Calculated properties

* K2Na2ThO4 (space group C2/m): HSE06 average volume per atom 18.6 Å^3/atom
* MoSiGe (space group I4mm): PBEsol average volume per atom 14.0 Å^3/atom
* TiNb3 (space group Fm-3m): PBEsol average volume per atom 17.2 Å^3/atom
* Fr2WOCl5 (space group I4mm): PBEsol average volume per atom 30.0 Å^3/atom
* Ti2MoGe2 (space group P4/mbm): PBEsol average volume per atom 15.2 Å^3/atom
* La3AlTl3Sn2 (space group Cm): PBEsol average volume per atom 28.4 Å^3/atom
* Ge3Si (space group P21/m): r2SCAN average volume per atom 22.0 Å^3/atom
* Pd2Au2Zn (space group Fmmm): SG4 average volume per atom 15.1 Å^3/atom